an O vacancy with Mg in place of Hf beside it near the interface of amorphous HfO2 on amorphous In2O3, 0.6 Å into the amorphous In2O3 from interface 1 by HISS (remark: one site in one model; one charge is only metastable; the glass itself may hold the carrier; a nearby site is lower; a lower state of another sort isn't counted; the same calculation in HSE06 missed its lab check) → transition level above valence band of amorphous In2O3 (0/-2) 3.42 eV